Within r2SCAN meta-GGA, the (100) surface of Li2AgPb (F-43m) (ending in half a plane of LiAg over LiPb) is found to have a γ_surf of 0.8 J/m².
Within HSE06 hybrid DFT, a V_O center in rhombohedral lanthanum aluminate (remark: further charges may be stable) is found to have a ZPL energy for hole capture by the +1 charge state of 3.55 eV, a lattice relaxation energy for hole capture by the +1 charge state of 1.16 eV, a mean phonon energy ħω for hole capture at q = +1 of 63 meV, a Huang–Rhys factor S (lower bound, hole capture, q = +1) of 18.4, a classical barrier for nonradiative hole capture in charge state +1 of 1.22 eV and a free-to-bound emission peak (radiative hole capture, initial q = +1) of 2.38 eV.
N on O's site in LaSbO4 (P21/c) (site 4e at 0.26 0.56 0.47) was studied in r²SCAN with HSE06 band edges, where its ε(+/0) − Ev equals 0.23 eV, its Ec − ε(+/0) equals 4.73 eV, its ε(0/-) − Ev equals 2.08 eV and its Ec − ε(0/-) equals 2.88 eV.
The C_O–Ge_Ga complex in beta-gallium oxide was studied in r2SCAN meta-GGA, where its complex binding energy (energy cost of separating the pair) for (C_O–Ge_Ga)^+ formed from C_O^0 + Ge_Ga^+ equals 0.52 eV, its complex binding energy (energy cost of separating the pair) for (C_O–Ge_Ga)^0 formed from C_O^- + Ge_Ga^+ equals 1.15 eV and its complex binding energy (energy cost of separating the pair) for (C_O–Ge_Ga)^- formed from C_O^2- + Ge_Ga^+ equals 1.71 eV.
Within r2SCAN meta-GGA, Ba6 Fe8 S15 (101) (I4/m) (S termination above BaFeS2, from the bulk band edges) is found to have an electron affinity of 3.8 eV.
A Si_Ga center in ordered CuGaTe0.5S1.5 (C2) was studied in r²SCAN with HSE06 band edges (remark: further charges may be stable), where its ε(+/-) − Ev equals 1.61 eV and its Ec − ε(+/-) equals 0.16 eV.
A V_Zn center in ordered Hg0.25Zn0.75Te (Pmn21) (2a site (0, 0.83, 0.5), most favorable growth conditions for the defect) was studied in r²SCAN+rVV10 with HSE06 band edges, where its defect formation energy at mid-gap equals 0.35 eV.
Within PBE0, Hf on Si's site next to interstitial F in alpha-quartz SiO2 (P3221) (remark: the host may rearrange around Hf_Si–F_i(0); Hf_Si–F_i can rearrange into a lower defect; F_i can rearrange into a lower defect) is found to have a complex binding energy (energy cost of separating the pair) for (Hf_Si–F_i)^0 formed from Hf_Si^0 + F_i^0 of 0.81 eV.
Within HSE06 hybrid DFT, a Ti_Nb center in B-niobium pentoxide (C2/c) is found to have an ε(3+/2+) − Ev of 1.13 eV, an Ec − ε(3+/2+) of 2.97 eV, an ε(2+/-) − Ev of 1.24 eV and an Ec − ε(2+/-) of 2.86 eV.
Within r²SCAN+rVV10, C13H11CdCl2NO5 (001) (P21) (H termination above H and CN, from the bulk band edges) is found to have an electron affinity of 3.3 eV.
A La_Sr center in strontium gallate (P21/c) (4e site (0.2, 0.15, 0.2)) was studied in HSE06 hybrid DFT, where its ε(+/0) − Ev equals 4.53 eV and its Ec − ε(+/0) equals 0.04 eV.
Within HSE06 hybrid DFT, a (100)-oriented surface of stibnite (antimony trisulfide) (S termination above Sb, from the bulk band edges) is found to have an electron affinity of 4.0 eV.
Ga4 Sb2 Se1 Sn1 (101) (I-42m) (half a plane of Se termination above Ga, from the bulk band edges) was studied in r²SCAN+rVV10, where its electron affinity equals 4.5 eV.
A V_Cu^0 center in ordered CuGa0.5Al0.5O2 (P-3m1) (Cu-rich limit) was studied in r2SCAN meta-GGA, where its energy of formation equals 1.1 eV.
B on Al's site next to B on Al's site in wurtzite AlN (P63mc) was studied in HSE06 hybrid DFT (remark: some electrons of B_Al–B_Al(-2) may be the host's own), where its complex binding energy (energy cost of separating the pair) for (B_Al–B_Al)^2- formed from B_Al^0 + B_Al^0 + 2 e⁻ equals 0.83 eV.
A Ge_As center in As3 Ca4 (Pbam) (4f site at (0, 0.5, 0.12), at the chemical potential limit giving the lowest defect formation energy) was studied in r²SCAN+rVV10 with HSE06 band edges (remark: further charges may be stable), where its defect formation energy at mid-gap equals 0.02 eV.